Calculated properties

r2SCAN meta-GGA run on tetragonal SrHfO3 in I4/mcm, No. 140, carbon-on-oxygen substitution (6-fold site), on 1 of 18 sublattice sites finished: substitution energy = 9.0 eV
r2SCAN meta-GGA run on Ni3In7 in Im-3m, No. 229, lead-on-indium substitution (4-fold site), on 1 of 28 sublattice sites finished: substitution energy = 0.4 eV